Calculated properties

Compound, Symmetry, System, Method, Remark, Result
rutile SnO2, P42/mnm, "In on Sn's site next to In on Sn's site, charge +1, spin 3/2, about C1 symmetry, nucleus: In with 6 O at 2.06 to 2.29 Å, part of the defect, 2.22 Å from the atom with the most spin", PBEsol on HSE06 geometries, "a lower, rearranged state exists; a state with opposed spins is lower; the ground state is unsure; not a gapped ground state in this method", NQCC of ¹¹⁵In 140 MHz; Voronoi atomic spin population ρ -0.008 electrons
"hydroxylated monoclinic ZrO2(001), with 7.5 bridging OH per nm²", -, "etch step *Zr + *OH + HF(g) + H2O(g) → *Zr-F + H2O(g) + H2O(g) (HF turning OH into H2O, with H2O as the proton's relay), 1.07 nm² cell", HSE06-D3(BJ)//r2SCAN+rVV10, not checked against measurements; the barrier may be largely the molecule's release from another site, ΔE‡ relative to the adsorbed reactants 0.55 eV; ETS (relative to separated reactants) -0.91 eV; reverse barrier from the adsorbed products 0.23 eV
dimerized silicon (100)-(2×1) with one Si–H bond per dimer atom, -, "reaction Si-H* + BMe3 → Si-BMe2* + CH4 (ligand exchange on a hydrogen-ended surface), simulation box cross-sectional area: 1.18 nm2", RPBE//r2SCAN+rVV10, not checked against measurements, "adsorption energy E_ads of the reactant (negative = exothermic) 0.21 eV; E(separated products) − E(separated reactants) 0.07 eV; energy of reaction with all products still adsorbed, relative to the isolated reactants 0.22 eV; desorption energy E_des of the gaseous product -0.15 eV"
amorphous In-Ga mixed oxide with a molar In-to-Ga ratio of 3:1, -, "O atom (bonded to 2 In and 2 Ga at 1.93 to 2.27 Å), quenched, defect-free, sample ID 8", r2SCAN, such values missed their lab check; a learned potential made the glass, ¹⁷O quadrupolar coupling constant C_Q 1.03 MHz; EFG asymmetry parameter η 0.59
"cubic SiC (3C, F-43m) with 3.12% of the silicon atoms replaced by selenium (1.5×10²¹ cm⁻³)", -, "regular array of uncharged dopant atoms, r2SCAN-optimized cell of the undoped host, site point group -43m, spin-orbit effects omitted", HSE06 on r2SCAN geometries, "not checked against measurements; another form is close in energy, and other methods may prefer it", "Fermi level position above the CBM (pristine host, same electron density, compensating jellium) 1.010 eV"
H2O2* dissociation to 2 OH* on Rh(111) pre-covered with 6.0 Cl atoms/nm², -, slab area 1.01 × 10⁻¹⁴ cm² per cell, harmonic transition-state theory on RPBE//rev-vdW-DF2, the saddle has no imaginary mode on a rigid slab; any barrier to entering the layer is left out; the saddle is mainly another motion than the bond's breaking, "log10 of the reactive sticking coefficient at 300 °C, neglecting site blocking by the layer -6.1"
the reaction CH3C(CH)NCHCH* → CH3CCH* + CHCHN* on Ni/Si-terminated NiSi(010) (axes b < a < c), -, -, r2SCAN+rVV10//rev-vdW-DF2, not checked against measurements, reaction energy with each species adsorbed separately -0.23 eV
Ru(10-10) with a terrace F coverage of 1.1 nm⁻², -, "etch step *RuF3 + *F → RuF4(g) (the Ru is an adatom, and takes F from the terrace), periodic surface cell, 0.92 nm² in area", rev-vdW-DF2//r2SCAN+rVV10, not checked against measurements; a higher saddle may lie on the way; its electronic state is in doubt; r2SCAN+rVV10's magnetism here may be an artefact; the open-shell product is less sure, "overall activation energy with desorption included, taken as the largest climb from any state to a later one 5.37 eV"
c-indium oxide, -, "Mg substituting for In complexed with Hf substituting for In, charge +1, spin 1/2, on the In site with 6 O at a mean 2.18 Å and the In site with 6 O at a mean 2.19 Å, about C1 symmetry, nucleus: Hf with 6 O at 2.04 to 2.18 Å, part of the defect, 4.98 Å from the atom with the most spin", PBEsol on HSE06 geometries, the isotropic part lacks core polarization, A_iso(¹⁷⁷Hf) 0.06 MHz; ¹⁷⁷Hf anisotropic hyperfine parameter b (A∥ = a + 2b) 0.06 MHz
"In-Ga-Zn oxide (amorphous, 5:1:6 metal atomic ratio)", -, "Zn atom (bonded to 4 O; 3.44 Å from the defect) at an O vacancy with one H 2.4 Å away (charge -1; as H on metal; the missing O was bonded to 1 In and 2 Zn; the metals nearest to the vacant site are Zn at 1.5 Å, Zn at 1.6 Å, In at 2.4 Å, Zn at 2.8 Å and Zn at 2.9 Å)", r2SCAN, "not checked against measurements; a learned potential made the glass; it may ionize in a larger cell; metals trap two of the electrons, and in HSE06 such forms are almost never as stable as charge +1; without the cell's charged background, about 0.2 eV higher per unit of positive charge; with the core hole its sign may differ", "Zn 1s binding energy shift in the initial-state approximation, relative to the Zn mean in the pristine film -0.18 eV; Zn 1s binding energy shift in the initial-state approximation, relative to the same atom without the defect -0.14 eV"
alpha-alumina, -, "Re substituting for Al, total spin moment of 2 μB in the 0 charge state and 1 μB in the -1 charge state", HSE06, such values missed their lab check, "Franck–Condon energy EFC in final charge state 0, from the ground-state geometry of initial charge state -1 1.16 eV; Huang–Rhys factor in charge state 0, starting from the geometry of charge state -1 16; effective vibrational energy ħΩ of the charge 0 state along the 0/-1 configuration coordinate 62 meV; Franck–Condon energy EFC in final charge state -1, from the ground-state geometry of initial charge state 0 1.08 eV; Huang–Rhys factor in charge state -1, starting from the geometry of charge state 0 15; effective vibrational energy ħΩ of the charge -1 state along the 0/-1 configuration coordinate 59 meV"
H adatom on the Ir(111) surface with an initial CN areal density of 6.2 nm⁻², -, slab area 1.61 × 10⁻¹⁴ cm² per cell, RPBE//rev-vdW-DF2, the same calculation in rev-vdW-DF2 missed its lab check on clean surfaces; the search may have missed a lower arrangement of the layer; the clean surface's cell may differ in width, change in adsorption energy relative to the clean surface (positive = weaker binding) 0.13 eV
"Si_Zn-doped Zn2SnO4 (P4122) at 3.12% Zn-site occupancy, 7.7×10²⁰ cm⁻³", -, "dopants: neutral and periodic, site neighbors: 4 O, lattice: undoped r2SCAN, site symmetry: 2, SOC: off", TASK on r2SCAN geometries, "not checked against measurements; another form is close in energy, and other methods may prefer it", energy shift upon doping of the lowest component of the split valence band maximum -0.094 eV; spectral weight of the lowest VBM-derived level 36 %; doping-induced shift of the second-lowest VBM-derived level 0.024 eV; share of the valence-band-edge spectral weight in the second-lowest split level 54 %
N2 as a molecular interstitial in a low-density model of amorphous InGaZnO4 at 5.24 g/cm³, -, -, HSE06 (relaxed in HSE06), a learned potential made the glass; not checked against measurements; a lower hop is often missed; one hop doesn't show how mobile it is; the sites that gave a value needn't be typical, spread (1σ) over sites adjacent to voids in the lowest barrier for an elementary N2 diffusion step at charge 0 1.39 eV
an extra Ar atom in amorphous Ta2N, -, "in one cell, at the highest saddle of the easiest endless path, with nearby atoms Ta 2.42, Ta 2.44, Ta 2.51, N 2.58, N 2.59, N 2.61, Ta 2.72, Ta 3.01, Ta 3.01 Å away", r2SCAN, "a learned potential made the glass; no mode is imaginary here, as the unstable one also moves the host", "Ar vib. freq. (lowest of 3, fixed host) 177 cm-1; second-highest of the three vibrational frequencies of Ar in the frozen host 304 cm-1; Ar vibrational frequency (frozen host, highest of three modes) 348 cm-1"
"third transition state in the aqueous cleavage of the Si-Si bond of SiF2-Si on an edge of a ten-atom cage cut from silicon and capped with H, as on a (100) face (a cluster model of silicon) by HF with H3O⁺", -, "3 further explicit waters, etchant at 1 mol/L, its parts already together, associative path; at this point: 2 H transfers", B3LYP-D4/C-PCM, -, Si–Si_LG distance (LG: leaving group) 5.128 angstrom; abs(ν_imag) 636 cm-1
cobalt, #194, "triangular 10-atom Co island on the (0001) surface, no reconstruction, monatomic height, on regular lattice sites, (6×6) surface cell, bounded by B-type steps with triangular microfacets", PBEsol, -, relaxation-induced stabilization energy 0.49 eV; average bond length in the island 2.401 angstrom; average height above the clean terrace 1.87 angstrom; mean magnetic moment of the island's atoms 1.8 μ_B
"In-Ga-Zn oxide (amorphous, 2:1:3 metal atomic ratio)", -, "In atom (bonded to 5 O; to 6 O without the defect; 2.41 Å from the defect) at an O vacancy (charge +2; the missing O was bonded to 3 In and 1 Zn; nearest metals In at 2.2 Å, Zn at 2.4 Å, In at 2.4 Å, In at 2.5 Å and Zn at 2.8 Å)", r2SCAN, "not checked against measurements; a learned potential made the glass; without the cell's charged background, about 0.2 eV higher per unit of positive charge; with the core hole its sign may differ", "In 1s binding energy shift in the initial-state approximation, relative to the In mean in the pristine film 0.63 eV; In 1s binding energy shift in the initial-state approximation, relative to the same atom without the defect 0.35 eV"
low-cristobalite SiO2(101) (single-silanol coverage: 4.9 nm⁻²), -, "band of the torsion of OH bonded to Si (one mode per cell) at the reacting site before the step O-HfCl3* + HCOOH → O-HfCl2(O2CH)* + HCl (earlier: HfCl4 binds at O-H and loses Cl as HCl), computational cell 1.6 nm² in area", PBEsol, not checked against measurements, IR intensity per cell from the dynamic dipole normal to the surface 4.5 km/mol
aqueous-phase rupture of the Si–O linkage by HF in gallium silicate modeled as the cluster SiF3-OGa(OH)2(H2O), -, "3 additional explicit water molecules, 1 M etchant, associative mechanism", ωB97M-V/SMD//B3LYP-D4, "this method missed its lab check; the metal has fewer neighbors than in many solids, so may react far more easily than its film; the metal may hold too few waters; forms with a further bridge, which can be much lower, were left out", maximum Gibbs energy rise from the reactants or any minimum to a later transition state at 25 °C 34.3 kJ mol⁻¹; log10(k_Eyring/s⁻¹) per bond at 25 °C with 1 mol/L etchant 6.8
Al2SiO5 in non-crystalline form, -, one Ne atom, r2SCAN+rVV10, not checked against measurements; a learned potential made the glass, "median activation energy of permeability for 5 model cells (peak of the lowest-barrier path across the glass, gas-phase reference) 1.61 eV; activation energy for permeation with ZPE correction (peak of the most favourable route through the glass, measured from the free gas, median across 5 cells) 1.65 eV"
amorphous In-Ga-Zn oxide (In:Ga:Zn = 2:1:1), -, "In atom (with a share of the trapped electrons; neighbours O at 2.13, 2.19, 2.20, 2.27 and 2.37 Å; nearest metal In at 2.87 Å; 1.84 Å from the defect) at an O vacancy with one H 2.6 Å away (charge -1; as H on metal; the missing O was bonded to 3 In; the metals nearest to the vacant site are In at 1.7 Å, In at 1.8 Å, In at 2.3 Å, In at 3.1 Å and Ga at 3.4 Å)", LAK on r2SCAN geometries, "such values missed their lab check, which had only other elements; a learned potential made the glass; it may ionize in a larger cell; metals trap two of the electrons, and in HSE06 such forms are almost never as stable as charge +1", nuclear quadrupole interaction constant C_Q(¹¹⁵In) -243 MHz; EFG asymmetry parameter η 0.69
copper, #225, "under uniaxial strain perpendicular to (111), in-plane lattice parameters fixed", PBEsol, past the first instability in r2SCAN, true stress at 15% elongation 23.8 GPa
gallium nitride, -, "Ga vacancy complexed with Al substituting for Ga, total spin moment of 3 μB in the 0 charge state and 2 μB in the -1 charge state", DD-r2SCAN, the spin is unsure; such values missed their lab check, "Franck–Condon energy EFC in final charge state 0, from the ground-state geometry of initial charge state -1 0.55 eV; Huang–Rhys factor in charge state 0, starting from the geometry of charge state -1 13; effective vibrational energy ħΩ of the charge 0 state along the 0/-1 configuration coordinate 35 meV; Franck–Condon energy EFC in final charge state -1, from the ground-state geometry of initial charge state 0 0.55 eV; Huang–Rhys factor in charge state -1, starting from the geometry of charge state 0 13; effective vibrational energy ħΩ of the charge -1 state along the 0/-1 configuration coordinate 37 meV"
"capacitor at V = 0 (film: wurtzite Al0.67Sc0.33N (0001), both electrodes: TiN (111) with Ti termination)", -, "8 cation planes thick, ordered alloy with zigzag chains of the rarer cation, rock-salt TiN strained to fit the film, single domain, with 1/3 O added for each outermost cation at its top interface, polarized toward the top interface, at the interface that the polarization points away from", r2SCAN+rVV10, not checked against measurements; the electrode is strained by up to 5.6%, "areal number density of film Sc to electrode Ti contacts 14.5 per nm²; minimum d(Sc–Ti) across the interface (film Sc, electrode Ti) 2.69 angstrom; mean separation of film Sc and electrode Ti atoms in contact across the interface 3.18 angstrom"
reaction MeCpH* → (MeCp)* + H* on Al-terminated D023-ZrAl3(110), -, MeCpH: 1-methylcyclopentadiene, harmonic transition-state theory on RPBE//rev-vdW-DF2, -, "log10 of the forward rate coefficient in s⁻¹ at 200 °C 5.8; log10 of the forward rate coefficient in s⁻¹ at 300 °C 7.2; log10 of the forward rate coefficient in s⁻¹ at 400 °C 8.3; lg(k_rev/s⁻¹) at 300 °C, site-normalised, unit coverages 2.2; log10 of the reaction probability per gas-surface collision at 300 °C -9.6"
Aurivillius-phase strontium bismuth tantalate, #36, Si substituting for Bi, DD-RSH-CAM + a hydrogenic model with r2SCAN's band mass, this method missed its lab check, (+/0) level relative to the valence band maximum 4.43 eV; (+/0) level's depth below the conduction band minimum 0.00 eV
wurtzite CdSe (P63mc) with Br on 2.78% of the Se sites (4.9×10²⁰ cm⁻³), -, "periodic array of neutral dopants, at the undoped r2SCAN+rVV10 lattice, no spin-orbit coupling", r2SCAN, not checked against measurements, "Fermi level position above the CBM (pristine host, same electron density, compensating jellium) 1.100 eV"
2D MoS2 (one layer) with added F at 2.9 nm⁻², -, "recoil ejection of F from the surface, F knocked outward at 0° to the surface normal, no atom higher, 1 F-Mo bond to the substrate, 1.40 nm² supercell at 0 K", r2SCAN, not checked against measurements, neutral F removal energy at frozen geometry 4.89 eV
β-gallium oxide, #12, "O vacancy complexed with C substituting for O, O sites with 3 Ga ligands, mean bond length 1.91 Å, and 4 Ga ligands, mean bond length 2.01 Å, net spin moment 0 μB when the charge is +2 and 1 μB when it is +1, metastable geometry at charge +2", HSE06, one charge is never the lowest (negative U); the host also self-traps holes; such values missed their lab check, free-to-bound emission linewidth at 0 K (hole capture in charge state +1) 0.51 eV
subsurface interstitial Si under the Pt(111) surface, -, "2.1 Si atoms/nm², most stable site up to 2.15 Å deep", rev-vdW-DF2, "metastable, as a structure with a displaced host atom lies lower", maximum atomic displacement d_max in the host 0.76 angstrom; E_strain(host) 2.60 eV
antipolar orthorhombic (Pbca) ZrO2 with N on 3.12% of the anion sites and Cl on 3.12% of the anion sites, -, unstrained Zr32O60N2Cl2 supercell, PBEsol, not checked against measurements, E − E_Pca2_1 -11.5 meV per formula unit